{"compound": "L10 NiFe(110) surface", "system": "8.8 Å thick", "method": "RPBE", "DOS within ~0.2 eV of E_F [states/eV per atom]": 0.819, "spin polarization ratio near the Fermi energy [%]": -61.86, "largest on-site spin moment [Bohr magnetons]": 3.032}